Computed values

We ran HSE06 on a manganese atom occupying a silicon lattice site in β-SiC (3C polytype, charge 0, spin 3/2, about Cs symmetry, nucleus: Mn with 4 C at 1.97 to 1.99 Å, part of the defect and with the most spin) (remark: transition-metal guests' couplings missed their lab check; the orbital term is left out, and may be large) and found that its ⁵⁵Mn principal hyperfine coupling constant of smallest magnitude is -12.1 MHz, its intermediate-magnitude principal value of the ⁵⁵Mn hyperfine tensor is -86.3 MHz, its ⁵⁵Mn principal hyperfine coupling constant (largest in magnitude) is -107 MHz and its core-polarisation part of the ⁵⁵Mn Fermi contact term is -274 MHz. When a manganese atom occupying a gallium lattice site in ZB GaAs (charge 0, spin 2, about C3v symmetry, nucleus: Mn with 4 As at 2.50 to 2.52 Å, part of the defect and with the most spin) is calculated with HSE06 (remark: transition-metal guests' couplings missed their lab check; the orbital term is left out, and may be large), the ⁵⁵Mn principal hyperfine coupling constant of smallest magnitude is -71.5 MHz, the intermediate-magnitude principal value of the ⁵⁵Mn hyperfine tensor is -71.5 MHz, the ⁵⁵Mn principal hyperfine coupling constant (largest in magnitude) is -84.4 MHz and the core-polarisation part of the ⁵⁵Mn Fermi contact term is -276 MHz.